Computed values

## Mn_4 on TiN(111):NH, with NH in all sites of the next N layer, most favorable adsorption geometry found, cluster unreacted with the surface
RPBE results
remark: the same calculation in r2SCAN+rVV10 missed its lab check; rests on an intact structure that is metastable against reacting with the surface; an idealized termination
binding energy per atom against isolated adatoms (positive if bound): 0.19 eV
energy to detach one atom as an isolated adatom: 0.41 eV
binding energy per atom against free atoms (positive if bound): 1.73 eV
energy to split into adsorbed clusters of 2 and 2 atoms: 0.48 eV

## Al cluster with 6 atoms on H-covered Si(111), at one H per top Si atom, most favorable adsorption geometry found, cluster unreacted with the surface
r²SCAN+rVV10 results
remark: this method missed its lab check; a larger cell may hold a lower, longer shape; rests on an intact structure that is metastable against reacting with the surface; the heaped form may be barely stable, or a saddle
binding energy per atom against isolated adatoms (positive if bound): 1.38 eV
energy to detach one atom as an isolated adatom: 2.45 eV
energy per atom relative to the bulk metal: 1.54 eV
binding energy per atom against free atoms (positive if bound): 2.20 eV
energy to split into adsorbed clusters of 4 and 2 atoms: 2.87 eV
energy to split into adsorbed clusters of 3 and 3 atoms: 3.76 eV